compound & space group & case & method & result \\
\hline
Hf3NbCN2 & I4mm, no. 107 & (100) facet, thickness t = 6.7 Å & r2SCAN & average nearest-neighbour interatomic distance 2.181 Å; height difference between the highest and lowest nuclei in the film 4.821 Å; separation of the closest pair of atoms 2.039 Å \\
Al5As3Sb2 & Cm & (010) surface, 8.3 Å film & PBEsol & calculated E_gap 0.83 eV \\
Pd4CuAl3 & P4/mmm & (110) surface, 8.6 Å film & HSE06 & workfunction 4.71 eV \\
TiCoSi & P21/m, no. 11 & (010) facet, thickness t = 5.5 Å & HSE06 & workfunction 4.53 eV \\